First-principles data

HfSiC₂ (112̄0) surface (P3m1, no. 156), 6.6 Å slab by GGA-PBEsol → computed band gap 1.12 eV
GaAlB₂N₄ (P3m1, no. 156), Hg_Ga defect, 1/4 substitution by GGA-PBEsol (remark: doubtful) → computed widest gap near the Fermi level 2.607 eV
Cu3AsSe4 (I-42m), Ge substituting for As, 1 in 4 by GGA-PBE (remark: doubtful: it includes the strain energy of another functional's geometry) → substitution energy -0.91 eV
wurtzite CdTe (101̄0) surface (P6₃mc, no. 186), 4.0 Å slab by PET-MAD-S 1.6 (machine-learned potential) → surface energy 0.22 J/m2
NiSi, (001) film, about 11 Å thick by GGA-PBEsol → work function 4.47 eV
Ga₂Cu, (110) slab, approximately 10 Å thick by PW91 → density of states within about 0.2 eV of the Fermi level 0.342 states/eV per atom
spherocobaltite (CoCO₃), B_C defect, B doping level: 25% by r²SCAN (remark: not the ground state) → lattice constant a 4.640 Å, lattice constant c 14.69 Å, mean distance from the doped site to its 3 nearest neighbours 1.372 Å, change in volume per atom -1.295 %
Pt (Fm-3m), Co substituting for Pt, 1 in 27 by GGA-PBEsol → density of states within about 0.4 eV of the Fermi level 1.503 states/eV per atom, spin polarisation near the Fermi level -9.27 %, net spin moment of the cell 4.311 μB, largest spin moment on one atom 2.207 μB
Al₅As₄Sb (1 0 0) surface (I4̄m2, no. 119), 4.1 Å slab by HSE06 → computed smallest direct gap 2.154 eV
In₅GaSe₆ (Cm, no. 8), atomically thin sheet, 1-layer-thick film by PBE+D3(BJ) (remark: doubtful) → electron affinity 4.32 eV
TiNiSi₄ (112̄0) surface (R3̄m, no. 166), 5.5 Å slab by vdW-DF-cx → work function 4.55 eV
HfZrTi₂O₈ (C222, no. 21) by r²SCAN (remark: doubtful: it includes the strain energy of another functional's geometry) → formation energy -3.57 eV/atom
orthorhombic Cu₂GeSe₃ (0 1 0) surface (Imm2, no. 44), 11.9 Å slab by r²SCAN (remark: doubtful) → density of states within about 0.2 eV of the Fermi level 0.126 states/eV per atom
In2GaAs3 (P3m1), (11-20) surface, 8.4 Å film by LDA → computed smallest direct gap 0.845 eV
NbP (Imm2), Se substituting for P (site 1 of 2), under +0.75% of biaxial strain in the (100) plane, 1 in 18 by PET-OMat-S (machine-learned potential) → substitution energy 0.50 eV
C (R-3m), sheet, 2 layers by r2SCAN+rVV10 → mean distance to the nearest neighbour 1.419 Å, height between the outermost atoms 3.597 Å, mean spacing of the layers 3.597 Å
Heusler Co₂MnGa (Fm3̄m, no. 225) by GGA-PBEsol → volume 11.3 Å³/atom
Zr₃RuW₂Si₃, (010) slab, ~12 Å thick ({10-10} of the parent hexagonal lattice), outermost Si replaced by Ti by revPBE → work function 2.93 eV
AlCu₂InO₄ (112̄0) surface (P3̄m1, no. 164), 6.2 Å slab by GGA-PBE → surface energy 0.57 J/m2
Al2InN3 (P-3m1), (10-10) surface, 13.1 Å film by PBE+D3(BJ) → work function 4.46 eV
NaO₃Br (P2₁3, no. 198) by GGA-PBE → computed band gap 4.51 eV [measured: optical gap = 4.85 eV (single crystal, fundamental absorption, indirect transitions, optical absorption)]
InTaS2Se2 (P21/c), (001) surface, 9.5 Å film by r²SCAN → ionization potential 5.09 eV
Cu₆SnGe (Pmm2, no. 25) by rSCAN → density of states within about 0.4 eV of the Fermi level 0.252 states/eV per atom
B6As2PSb3 (P31m) by SevenNet-l3i5 (machine-learned potential) → volume 15.3 Å³/atom